DFT results

Ge₂Ga₂Te₅ (P3̄m1) by LDA => volume 25.9 Å³/atom
B₂PN, two-dimensional (2D) nanosheet by r2SCAN => calculated band gap 2.04 eV